Task: estimate the DFT-PBEsol result for LaYCu2O4 (P-3m1, no. 164) (1:1 superlattice).
Answer: calculated band gap 2.49 eV

Q: What does hybrid DFT (HSE06) give for ZrAg2In (P2/m, no. 10)?
A: The formation energy is -0.10 eV/atom.

Q: What does PBEsol+DMFT give for NiCu (C2/m)?
A: The largest lasting moment of a d shell in the paramagnet is 0.246 μB, the largest instantaneous moment of a d shell is 1.003 μB and the mass enhancement of the quasiparticles is 1.993.

Task: estimate the DFT-PBEsol result for LiClF2 (C2/m, no. 12) (remark: without LO-TO splitting).
Answer: highest zone-center phonon 486 cm-1

Q: What does DFT (r2SCAN) give for Sc6CuAuIn4 (I4/mmm) (-1.5% biaxial strain in the (001) plane)?
A: The density of states within about 0.4 eV of the Fermi level is 0.779 states/eV per atom, the energy relative to the unstrained cell is 1.869 meV/atom and the mean in-plane stress, positive in tension is -0.949 GPa.

Q: What does optB88-vdW give for BaPtPb3 (I4mm, no. 107) (remark: doubtful)?
A: The density of states within about 0.2 eV of the Fermi level is 0.409 states/eV per atom.

Task: estimate the DD-RSH-CAM result for RbLiPtF6 (P312, no. 149).
Answer: calculated smallest direct gap 10.01 eV

Q: What does rev-vdW-DF2 give for Rb2KTlI4 (P2/m, no. 10)?
A: The formation energy is -1.58 eV/atom.

Task: estimate the DFT (r2SCAN) result for In3Ga2AlAs6 (C222, no. 21).
Answer: hole mass (harmonic mean over directions) 0.101 m_e

Task: estimate the hybrid DFT (HSE06) result for NaAgMgSiTe4 (I-4).
Answer: calculated band gap 2.43 eV

Q: What does hybrid DFT (HSE06) give for Cu6Al2B (Fm-3m, no. 225) (remark: doubtful: it includes the strain energy of another functional's geometry)?
A: The formation energy is 0.07 eV/atom.

Q: What does DFT (LDA) give for TaV2Ru (F-43m, no. 216)?
A: The formation energy is -0.25 eV/atom.